SevenNet-l3i5 (machine-learned potential) gives Mn2SiGe (space group P21) a lowest optical phonon at the zone centre (negative if imaginary) of 102.9 cm⁻¹.

PET-OMat-S (machine-learned potential) predicts that CoNiAl2 (space group Pmma) has a lowest optical phonon at the zone centre (negative if imaginary) of 82.56 cm⁻¹.

PET-OMAD-S (machine-learned potential) predicts that Ag₂CuSn (space group P2₁/m, #11) has a lowest optical phonon at the zone centre (negative if imaginary) of 68.02 cm⁻¹.

DFT-PBEsol gives AlInO₃ (space group Cc, #9) a lowest optical phonon at the zone centre (negative if imaginary) of 101.0 cm⁻¹.